DFT results

crystal  symmetry  method  colour CIELAB (L*)  colour CIELAB (a*)  colour CIELAB (b*)  colour CIELAB (C*)
Ca<sub>4</sub>InSi<sub>3</sub>  Pmm2  r2SCAN meta-GGA  70  -2  -5  5
AgPtZn<sub>6</sub>  P-6m2  r2SCAN meta-GGA  78  17  -4  18
BaGa<sub>2</sub>Si<sub>2</sub>Sr  P-3m1  r2SCAN meta-GGA  69  -5  -2  5
Fe5Co3  R-3m  r2SCAN meta-GGA  78  0.00  2  2